Simulation summary

low-density a-InGaZnO4 (ρ = 5.24 g/cm³), Zn atom (bonded to 4 O at 1.94 to 2.06 Å) (the higher in coupling of 2 such), undefected host, quenched structure no. 4; LAK on r2SCAN geometries (remark: such values missed their lab check; a learned potential made the glass); quadrupole coupling C_Q of ⁶⁷Zn 23.3 MHz